Calculated properties

Ba2O3 (C2/m) | r2SCAN meta-GGA | ΔHf: -2.35 eV/atom
BeMnF6 (P21/c) | r2SCAN meta-GGA (remark: the magnetic order is undecided) | magnetic moment: 0.38 μB/atom
Cu2Mo2Te5 (P-3) | r2SCAN+rVV10 | magnetic moment: 0.00 μB/atom
ScCoNiF7 (Pna21) | r2SCAN+U+rVV10 | D_calc: 4.46 g/cm3 | energy above the convex hull of competing phases: 11 meV per atom
PtO7N2 (P312) | r2SCAN+rVV10 | D_calc: 4.51 g/cm3 | energy above the convex hull of competing phases: 66 meV per atom | energy of cohesion: 3.85 eV/atom
W2Ta2TiB4C3 (11-20) (P-6m2) | r2SCAN meta-GGA | surface energy: 3.63 J/m^2
Pt2Fe3NaO9 (P63/mcm) | r2SCAN+U | energy gain of the lowest magnetic state found (collinear or noncollinear) over the trial's own order: 17.5 meV per magnetic atom | noncollinear stabilization energy with the crystal structure held fixed: 20.0 meV per magnetic atom | angle between the closest noncollinear magnetic moments: 120 deg | noncollinear stabilization energy relative to the most stable collinear configuration: 17.5 meV per magnetic atom | energy gain of noncoplanar order over the lowest coplanar or collinear state: 0.0 meV per magnetic atom | energy of the FM state above the lowest magnetic order (collinear or noncollinear): 245 meV per magnetic atom
Y2TiO7 (P-1) | r2SCAN+rVV10 | D_calc: 4.09 g/cm3 | energy above the convex hull of competing phases: 78 meV per atom | energy of cohesion: 6.32 eV/atom